Computed values

With PBEsol ΔSCF on r²SCAN+rVV10 geometries, we obtain for a C atom (in a molecule with no bond to the surface; bonded to H, N and 2 C; one of 2 alike) of intact adsorbed SiH3(NiPr2) on amorphous SiO2 with 4.1 OH per nm² (coverage 0.69 per nm²) (remark: its lab check passed, but had no case like this; one small patch, and a learned potential made the glass; the surface is metastable, as it has a lower form; at best metastable, as a reacted form is lower) a core-level C 1s binding energy (from the vacuum level of the adsorbate-free surface, calibrated to one measured line) of 291.52 eV.